DFT results

We ran r2SCAN with half a core hole on an O atom (neighbours Zn at 2.11 Å (which has 5 O), Zn at 2.16 Å (4 O), In at 2.17 Å (5 O), In at 2.18 Å (3 O); 2.62 Å from the defect) at an O vacancy (charge 0; the missing O was bonded to 2 In and 1 Zn; nearest metals In at 1.2 Å, In at 2.1 Å, Zn at 2.2 Å, Zn at 3.1 Å and In at 3.4 Å) in amorphous indium zinc oxide with an atomic In:Zn ratio of 5:1 (broadened by 1 eV, energy scale aligned to the experimental peak of ZnO) (remark: not checked against measurements; a learned potential made the glass) and found that its O K-edge absorption cross section at the 1st of 5 peaks is 0.99 Mb, its O K-edge absorption cross section at the 2nd of 5 peaks is 1.00 Mb, its oxygen K-edge X-ray absorption cross section at peak 3 of 5 is 0.89 Mb, its σ_abs at the 4th of 5 O K-edge maxima is 0.52 Mb and its σ_abs at the 5th of 5 O K-edge maxima is 0.60 Mb.
When an O atom (neighbours Ga at 1.79 Å (which has 4 O), Zn at 1.95 Å (5 O), Zn at 1.96 Å (4 O)) in a-InGaZnO4 model prepared by cooling at 270 K/ps (quenched, defect-free, sample ID 7, 1 eV broadening applied, energy calibrant: measured ZnO peak) is calculated with LAK with a full core hole on r2SCAN geometries (remark: not checked against measurements; a learned potential made the glass), the O K-edge absorption cross section at the 1st of 2 peaks is 1.02 Mb and the O K-edge absorption cross section at the 2nd of 2 peaks is 0.63 Mb.
When an O atom (neighbours Zn at 1.93 Å (which has 4 O), Zn at 1.99 Å (4 O), Zn at 2.04 Å (4 O), Zn at 2.07 Å (5 O)) in amorphous indium zinc oxide with an atomic In:Zn ratio of 1:5 (quenched, defect-free, sample ID 2, 1 eV broadening applied, energy calibrant: measured ZnO peak) is calculated with r2SCAN with a full core hole (remark: not checked against measurements; a learned potential made the glass), the O K-edge absorption cross section at the 1st of 4 peaks is 0.94 Mb, the O K-edge absorption cross section at the 2nd of 4 peaks is 0.97 Mb, the oxygen K-edge X-ray absorption cross section at peak 3 of 4 is 0.64 Mb and the σ_abs at the 4th of 4 O K-edge maxima is 0.39 Mb.
We ran r2SCAN with half a core hole on an O atom (neighbours Zn at 1.86 Å (which has 3 O), Ga at 1.87 Å (4 O), Ga at 1.97 Å (4 O); 2.21 Å from the defect) at an O vacancy (charge +2; the missing O was bonded to 1 Ga and 3 Zn; nearest metals Ga at 2.1 Å, Zn at 2.2 Å, Zn at 2.4 Å, Zn at 3.1 Å and Zn at 3.1 Å) in amorphous gallium zinc oxide with an atomic Ga:Zn ratio of 1:2 (broadened by 1 eV, energy scale aligned to the experimental peak of ZnO) (remark: not checked against measurements; a learned potential made the glass) and found that its O K-edge absorption cross section at the 1st of 2 peaks is 1.22 Mb and its O K-edge absorption cross section at the 2nd of 2 peaks is 0.54 Mb.
When an O atom (neighbours In at 2.07 Å (which has 5 O), In at 2.08 Å (5 O), In at 2.09 Å (5 O)) in amorphous In-Ga-Zn oxide (In:Ga:Zn = 2:1:2) (defect-free, quenched sample 5, 1 eV broadening, energy scale calibrated to ZnO's measured peak) is calculated with r2SCAN with half a core hole (remark: not checked against measurements; a learned potential made the glass), the O K-edge absorption cross section at the 1st of 3 peaks is 1.02 Mb, the O K-edge absorption cross section at the 2nd of 3 peaks is 0.85 Mb and the oxygen K-edge X-ray absorption cross section at peak 3 of 3 is 0.58 Mb.
We ran r2SCAN with half a core hole on an O atom (neighbours Zn at 1.96 Å (which has 4 O), In at 2.17 Å (6 O), In at 2.20 Å (6 O), In at 2.22 Å (6 O)) in amorphous In-Ga-Zn oxide (In:Ga:Zn = 2:1:3) (defect-free, quenched sample 1, 1 eV broadening, energy scale calibrated to ZnO's measured peak) (remark: not checked against measurements; a learned potential made the glass) and found that its O K-edge absorption cross section at the 1st of 3 peaks is 1.28 Mb, its O K-edge absorption cross section at the 2nd of 3 peaks is 1.01 Mb and its oxygen K-edge X-ray absorption cross section at peak 3 of 3 is 0.43 Mb.
When an O atom (neighbours Ga at 1.82 Å (which has 4 O), Ga at 1.84 Å (4 O), Ga at 2.11 Å (5 O)) in amorphous In-Ga-Zn oxide (In:Ga:Zn = 1:4:1) (defect-free, quenched sample 2, 1 eV broadening, energy scale calibrated to ZnO's measured peak) is calculated with LAK with a full core hole on r2SCAN geometries (remark: not checked against measurements; a learned potential made the glass), the O K-edge absorption cross section at the 1st of 2 peaks is 1.19 Mb and the O K-edge absorption cross section at the 2nd of 2 peaks is 0.81 Mb.
When an O atom (neighbours Ga at 1.82 Å (which has 4 O), Zn at 2.06 Å (4 O), Zn at 2.06 Å (4 O), Zn at 2.07 Å (4 O)) in amorphous In-Ga-Zn-O (In:Ga:Zn = 1:1:2) (quenched, defect-free, sample ID 7, 1 eV broadening applied, energy calibrant: measured ZnO peak) is calculated with LAK with a full core hole on r2SCAN geometries (remark: not checked against measurements; a learned potential made the glass), the O K-edge absorption cross section at the 1st of 3 peaks is 1.05 Mb, the O K-edge absorption cross section at the 2nd of 3 peaks is 0.70 Mb and the oxygen K-edge X-ray absorption cross section at peak 3 of 3 is 0.46 Mb.